{"formula": "Ba2P2TeO9", "sg": "P-1", "xc": "r2SCAN meta-GGA", "formation energy per atom [eV/atom]": -2.61}
{"formula": "In2SiF6", "sg": "Fmmm", "xc": "r2SCAN+rVV10", "formation energy per atom [eV/atom]": -2.78}
{"formula": "AuOCl", "sg": "R-3", "xc": "r2SCAN meta-GGA", "formation energy per atom [eV/atom]": -0.29}
{"formula": "Sc5Sb4S", "sg": "I4/mmm", "xc": "r2SCAN meta-GGA", "formation energy per atom [eV/atom]": -1.27}
{"formula": "monoclinic double perovskite HoSr2SbO6", "xc": "r2SCAN meta-GGA", "formation energy per atom [eV/atom]": -2.97}
{"formula": "MgSb4Te7", "sg": "P-3m1", "xc": "r2SCAN+rVV10", "formation energy per atom [eV/atom]": -0.27}
{"formula": "NaKS2O7", "sg": "P-1", "xc": "r2SCAN meta-GGA", "formation energy per atom [eV/atom]": -1.78}
{"formula": "Ga2CaBa2As4", "sg": "C2/m", "xc": "r2SCAN+rVV10", "formation energy per atom [eV/atom]": -1.07}
{"formula": "MgGa2Se4", "sg": "I-4", "xc": "r2SCAN+rVV10", "formation energy per atom [eV/atom]": -0.93}
{"formula": "SnMoP2O8", "sg": "C2/m", "xc": "r2SCAN+U", "formation energy per atom [eV/atom]": -2.19}
{"formula": "K3NaMo2O8", "sg": "C2/c", "xc": "r2SCAN meta-GGA", "formation energy per atom [eV/atom]": -2.27}
{"formula": "BiSeBr", "sg": "Pnma", "xc": "r2SCAN+rVV10", "formation energy per atom [eV/atom]": -0.63}